Task: estimate the r2SCAN+rVV10 result for Ca4AsTe2Br (space group P2/m, no. 10).
Answer: electrons per atom (filled shells, As 4s) 1.8, band centre from the valence band top (filled shells, As 4s) -9.19 eV, electrons per atom (filled shells, As 4p) 5.0, band centre from the valence band top (filled shells, As 4p) -0.97 eV, electrons per atom (filled shells, Te 5s) 1.8 and band centre from the valence band top (filled shells, Te 5s) -10.71 eV

Q: What does r²SCAN give for Ti2NbAl3 (space group Cmmm)?
A: The electrons per atom (filled shells, Ti 3d) is 2.9, the band centre from the Fermi level (filled shells, Ti 3d) is -1.47 eV, the electrons per atom (filled shells, Nb 4d) is 4.5, the band centre from the Fermi level (filled shells, Nb 4d) is -2.09 eV, the electrons per atom (filled shells, Al 3p) is 2.3 and the band centre from the Fermi level (filled shells, Al 3p) is -3.12 eV.

Task: estimate the r2SCAN+rVV10 result for SnGeSe2 (space group R3m).
Answer: electrons per atom (filled shells, Sn 5s) 1.8, band centre from the valence band top (filled shells, Sn 5s) -6.61 eV, electrons per atom (filled shells, Sn 5p) 1.9, electrons per atom (filled shells, Ge 4s) 1.9, band centre from the valence band top (filled shells, Ge 4s) -7.43 eV and electrons per atom (filled shells, Ge 4p) 2.0

Task: estimate the r2SCAN+rVV10 result for C17H17ClN2O3 (space group P-1).
Answer: electrons per atom (filled shells, C 2p) 2.7, band centre from the valence band top (filled shells, C 2p) -5.16 eV, electrons per atom (filled shells, H 1s) 0.7, band centre from the valence band top (filled shells, H 1s) -5.70 eV, electrons per atom (filled shells, O 2p) 4.3 and band centre from the valence band top (filled shells, O 2p) -5.01 eV

Q: What does r²SCAN give for KBePO4 (space group Pna21, no. 33)?
A: The electrons per atom (filled shells, K 3p) is 6.0, the band centre from the valence band top (filled shells, K 3p) is -11.23 eV, the electrons per atom (filled shells, P 3p) is 1.1, the band centre from the valence band top (filled shells, P 3p) is -5.19 eV, the electrons per atom (filled shells, O 2p) is 5.1 and the band centre from the valence band top (filled shells, O 2p) is -2.73 eV.

Task: estimate the r2SCAN+rVV10 result for Ba3Pd2As3 (space group Cmcm).
Answer: electrons per atom (filled shells, Ba 5p) 6.0, band centre from the Fermi level (filled shells, Ba 5p) -13.29 eV, electrons per atom (filled shells, Pd 4d) 9.5, band centre from the Fermi level (filled shells, Pd 4d) -2.63 eV, electrons per atom (filled shells, As 4s) 1.7 and band centre from the Fermi level (filled shells, As 4s) -10.27 eV

Task: estimate the r²SCAN result for Ca2RhF8 (space group C2/m, no. 12).
Answer: electrons per atom (filled shells, Rh 4d) 6.6, band centre from the valence band top (filled shells, Rh 4d) -3.35 eV, electrons per atom (filled shells, F 2p) 5.6 and band centre from the valence band top (filled shells, F 2p) -3.28 eV

Task: estimate the r2SCAN+rVV10 result for Tl2Pb2Te3 (space group C2/m, no. 12).
Answer: electrons per atom (filled shells, Te 5s) 1.7, band centre from the valence band top (filled shells, Te 5s) -10.64 eV, electrons per atom (filled shells, Te 5p) 4.4 and band centre from the valence band top (filled shells, Te 5p) -1.95 eV